Calculated properties

HSE06-D3(BJ)//r2SCAN+rVV10 predicts that the reaction O-Hf(OEt)3* → O-HfH(OEt)2* + MeCH=O (β-hydride elimination; following O-H* + Hf(OEt)4 → O-Hf(OEt)3* + EtOH; the grafted Hf is bonded to one O and one OH of the surface) on hydroxylated α-cristobalite SiO2(101) with 4.9 single silanols per nm² (1.63 nm² cell) (remark: not checked against measurements; the saddle may be that of another motion) has an activation barrier of 2.11 eV, a reverse barrier (from the adsorbed products) of 0.10 eV and an overall barrier (largest rise from any state to a later one, desorption included) of 2.83 eV.
rev-vdW-DF2//r2SCAN+rVV10 gives the reaction SiMe3Cl → SiMe3* + Cl* (dissociative adsorption) on bare Si(100) with asymmetric dimers in a p(2×2) arrangement (1.18 nm² cell) (remark: r2SCAN+rVV10 missed its lab check on barriers) an activation barrier (from the adsorbed state) of 0.36 eV, a transition-state energy (relative to the separated reactants) of -0.29 eV, a reverse barrier of 1.80 eV and an overall barrier (largest rise from any state to a later one) of 0.36 eV.